First-principles data

At the PBEsol on r2SCAN geometries level, Ti_{Nb} in niobium disilicide (space group P6_222) (rich limits from the elemental reference phases or the onset of spontaneous vacancy formation, neglecting secondary compound phases) (remark: not checked against measurements) shows a Ti impurity formation energy in the Nb-rich limit, referenced to bulk Ti of -0.09 eV and a Ti impurity formation energy in the Si-rich limit, referenced to bulk Ti of -2.07 eV.
According to HSE06 on r2SCAN geometries, an O atom (bonded to 3 In and 1 Zn; 3.07 Å from the defect) at an O vacancy holding two H (charge +2; as one H on metal and a hydroxyl; the missing O was bonded to 2 In and 1 Zn; nearest metals Zn at 1.9 Å, In at 2.3 Å, In at 2.5 Å, Zn at 2.7 Å and In at 3.4 Å) in amorphous ternary oxide containing indium and zinc in a mole ratio of 5 to 1 (remark: such values missed their lab check; a learned potential made the glass) has a nuclear quadrupole coupling constant C_Q of ¹⁷O of 4.01 MHz.
According to r2SCAN+rVV10, polar orthorhombic ZrO2 (space group 29) with cation-site Ba at 6.25% and compensating O vacancies on 3.12% of the O sublattice (εxx = εyy = -2% referred to the polar phase's (111) plane, this phase's own lowest-energy orientation, one SQS realization, Zr30Ba2O62) (remark: not checked against measurements) has a total energy difference with respect to the Pca2_1 ferroelectric film of 0.0 meV per formula unit.
At the LAK ΔSCF on r2SCAN geometries level, a Ga atom (with a share of the trapped electrons; neighbours O at 1.88, 1.97 and 2.03 Å; nearest metal Zn at 2.71 Å; 1.57 Å from the defect) at an O vacancy (charge 0; the missing O was bonded to 1 In, 1 Ga and 1 Zn; nearest metals Ga at 1.6 Å, Zn at 1.8 Å, In at 2.5 Å, Zn at 3.2 Å and Ga at 3.3 Å) in amorphous In-Ga-Zn oxide (In:Ga:Zn = 1:2:1) (remark: not checked against measurements; a learned potential made the glass) shows a ΔBE(Ga 2p) relative to the Ga mean in the defect-free film of -0.39 eV.